Calculated properties

| Compound | Symmetry | Case | Theory | Bulk modulus [GPa] |
|---|---|---|---|---|
| LiLuRhSb | F-43m | - | r2SCAN meta-GGA | 110 |
| YTiZrIr2 | I-4m2 | - | PET-OMAD-S (machine-learned potential) | 140 |
| BaCaPb | P4/nmm | - | HSE06 hybrid DFT | 26 |
| SrIrPd | Imma | on the lattice of SrIrNi | DFT (PBEsol) | 196 |
| C7H4Br2O | P21 | - | rVV10 | 15 |
| CdLa2MnO6 | R-3 | - | MACE-MPA-0 (machine-learned potential) | 129 |
| HfZr2SnTe8 | P2/m | - | rVV10 | 29 |
| CS2 | Pa-3 | - | r²SCAN+rVV10 | 7 |